formula, symmetry, case, theory, result
Heusler NbRu2Al, -, "Ge-for-Al substitution (Ge_Al), 1 in 8", DFT-r2SCAN, DOS near EF (about ±0.4 eV) 0.309 states/eV per atom
(100)-oriented Hf4RhPd surface, Cmmm, 9.2 Å film, BEEF-vdW, calculated VBM–CBM gap 0.0 eV
(110)-oriented Ni2AgCu5 surface, Pmm2, 6.2 Å film, DFT-HSE06, calculated VBM–CBM gap 0.0 eV
(110)-oriented Ti3Mo surface, Imma, 4.5 Å film, DFT-r2SCAN, DOS near EF (about ±0.2 eV) 1.297 states/eV per atom
Ag2RhBr6, P-31m, "two-dimensional crystal, 2 layers", r2SCAN+D3(BJ), energy of cleavage 0.2 J/m2
MnCoPt2Ni2, P2/m, -, DFT-r2SCAN, formation energy -0.2 eV atom⁻¹
Mg2Cd2AsSe2I, P1, -, DFT-PBEsol, calculated VBM–CBM gap 1.2 eV
ZrTi3Au4, P4mm, "neutral interstitial O (O_i), 32-atom cell, from the pure elements", DFT-PBEsol, E_f -4.5 eV